First-principles data

Calculations on In2GaYN4 (Pm) (at 3 GPa) with LDA yield a theoretical band gap of 0.67 eV.

Calculations on CrRbTe2O8 (No. 150) with PBE+U yield a lattice constant a of 5.750 Å and a lattice constant c of 8.143 Å.

With PBE, we obtain for PbPd5Ge (No. 160) a formation energy of -0.16 eV per atom.

Calculations on WVSe4 (P-6m2) with HSE06 yield a net magnetic moment of 0.17 μB per atom.